a layer of atomic H on the Si-terminated TaSi2(10-12) surface, 9.8 H atoms/nm² | rev-vdW-DF2 (remark: this method missed its lab check on pure metals; metastable, as a structure with another adatom moved lies lower) | average adsorption energy per H atom with respect to ½ H₂(g), negative for exothermic adsorption: -0.20 eV
layer of atomic H on the W(110) surface, H coverage of 10.5 atoms/nm² | BEEF-vdW on rescaled rev-vdW-DF2 geometries (remark: the same calculation in rev-vdW-DF2 missed its lab check on pure metals) | average adsorption energy per H atom with respect to ½ H₂(g), negative for exothermic adsorption: -0.58 eV